{"formula": "Cu₃NbRu₃Ta", "sg": "P4mm, #99", "xc": "GGA-PBEsol", "ΔEf [eV per atom]": -0.04}
{"formula": "Y2GaAl", "sg": "P4/mmm", "xc": "PET-OMAD-S (machine-learned potential)", "compression modulus [GPa]": 63}